First-principles data

According to RPBE//r2SCAN+rVV10, a neutral B atom on Si's site in H-saturated 4H-SiC(0001) (A = 0.98 nm² per surface cell) (remark: r2SCAN+rVV10 missed its lab check) has a segregation energy from the fifth atomic layer to the top atomic layer (negative if favourable) of -0.19 eV, a seg. energy (5th → 3rd atomic plane, negative if the 3rd is preferred) of 0.04 eV and a segregation energy from the fifth atomic layer to the top atomic layer, with that site's H gone to the gas as ½ H2 (negative if favourable) of -1.57 eV.

At the r2SCAN+rVV10 level, a neutral Si atom on Al's site in clean AlN(11-20) (1.07 nm² cell) (remark: this method missed its lab check; the reference has a trapped carrier, so it depends on that one's depth) shows a segregation energy from the fifth atomic layer to the top atomic layer (negative if favourable) of -1.54 eV, a segregation energy from the fifth atomic layer to the second atomic layer (negative if favourable) of -0.81 eV and a segregation energy from the fifth atomic layer to the third atomic layer (negative if favourable) of -0.48 eV.

According to r2SCAN+rVV10, a neutral Si atom on Ga's site in bare GaN(11-20) surface (A = 1.14 nm² per surface cell) (remark: this method missed its lab check; the reference has a trapped carrier, so it depends on that one's depth) has a segregation energy from the fifth atomic layer to the top atomic layer (negative if favourable) of -0.70 eV, a segregation energy from the fifth atomic layer to the second atomic layer (negative if favourable) of -0.72 eV, a seg. energy (5th → 3rd atomic plane, negative if the 3rd is preferred) of -0.39 eV and a segregation energy from the fifth atomic layer to the fourth atomic layer (negative if favourable) of -0.18 eV.

According to rev-vdW-DF2//r2SCAN+rVV10, a neutral Ge atom on Al's site in clean (11-20) surface of AlN (in-plane supercell area of 1.07 nm²) (remark: r2SCAN+rVV10 missed its lab check; the reference has a trapped carrier, so it depends on that one's depth) has a segregation energy from the fifth atomic layer to the top atomic layer (negative if favourable) of -2.20 eV, a segregation energy from the fifth atomic layer to the second atomic layer (negative if favourable) of -0.66 eV, a segregation energy from the fifth atomic layer to the third atomic layer (negative if favourable) of -0.47 eV and a segregation energy from the fifth atomic layer to the fourth atomic layer (negative if favourable) of -0.19 eV.

According to RPBE//r2SCAN+rVV10, a neutral As atom on Si's site in (0001)-oriented 4H-SiC with its surface capped by H atoms (in-plane supercell area of 0.98 nm²) (remark: r2SCAN+rVV10 missed its lab check; a state is metallic, and so sensitive to the k-mesh) has a segregation energy from the fifth atomic layer to the top atomic layer (negative if favourable) of -0.24 eV, a segregation energy from the fifth atomic layer to the third atomic layer (negative if favourable) of -0.02 eV and a segregation energy from the fifth atomic layer to the top atomic layer, with that site's H gone to the gas as ½ H2 (negative if favourable) of -2.29 eV.

According to HSE06-D3(BJ)//r2SCAN+rVV10, a neutral O atom on C's site in (000-1)-oriented 4H-SiC with its surface capped by H atoms (in-plane supercell area of 0.98 nm²) (remark: r2SCAN+rVV10 missed its lab check; includes a rearrangement of the surface; other bonds change too) has a segregation energy from the fifth atomic layer to the top atomic layer (negative if favourable) of -1.96 eV.

At the r2SCAN+rVV10 level, a neutral C atom on N's site in clean (11-20) surface of AlN (in-plane supercell area of 1.07 nm²) (remark: this method missed its lab check) shows a segregation energy from the fifth atomic layer to the top atomic layer (negative if favourable) of -1.04 eV, a segregation energy from the fifth atomic layer to the second atomic layer (negative if favourable) of -0.23 eV, a segregation energy from the fifth atomic layer to the third atomic layer (negative if favourable) of -0.16 eV and a segregation energy from the fifth atomic layer to the fourth atomic layer (negative if favourable) of -0.02 eV.

According to RPBE//r2SCAN+rVV10, a neutral In atom on Al's site in clean (11-20) surface of AlN (in-plane supercell area of 1.07 nm²) (remark: r2SCAN+rVV10 missed its lab check) has a segregation energy from the fifth atomic layer to the top atomic layer (negative if favourable) of -0.93 eV, a segregation energy from the fifth atomic layer to the second atomic layer (negative if favourable) of -0.10 eV, a segregation energy from the fifth atomic layer to the third atomic layer (negative if favourable) of -0.10 eV and a segregation energy from the fifth atomic layer to the fourth atomic layer (negative if favourable) of 0.02 eV.